Computed values

Crystal  Space group  Case  Theory  Result
Ag1 Al2 In4 Li5 Te12  No. 82  -  DFT-HSE06  calculated bandgap energy 2.27 eV
β-brass (CuZn)  No. 221  -  DFT-r2SCAN  r2SCAN resistivity of a square wire of width 8 nm at 300 K 11.3 μΩ-cm
Sn3Ge5Si2O20  P2  -  DFT-HSE06  calculated minimum direct energy gap 3.73 eV
As1 Ga1 Si4  No. 19  -  r2SCANh  calculated minimum direct energy gap 2.16 eV; calculated electronic band gap E_g with SOC included 1.83 eV; density 3.30 g/cm^3; ΔE vs. competing phases 95 meV/atom
BiScS3  R3m  -  vdW-DF-cx  magnetic moment 0.00 Bohr magnetons per atom
LiCaO  P42/mmc  -  DFT-r2SCAN  volume per atom 15.3 Å³ per atom
CuBe2AlS4  I-4  -  DFT-r2SCAN  magnetic moment 0.00 Bohr magnetons per atom
Nb₅Ni₄P₄ (niobium nickel phosphide)  No. 87  -  r2SCAN+rVV10  K_0 233 GPa
Bi1 Cu2 O6 P1  No. 62  element: O, hole: whole  DFT-r2SCAN  first peak position above the first inflection point 0.4 eV
BaSn₂F₆·H₂O  No. 2  -  DFT-r2SCAN  ε_∞ (r2SCAN) 2.81
AcAlO₃ (actinium aluminum oxide)  No. 221  -  a fit to the RPA's screening (on r2SCAN's bands)  inverse range of the dielectric screening 1.52 Å⁻¹
LiGeAsO5  P-1  -  DFT-r2SCAN  formation energy from the elements -1.67 eV/atom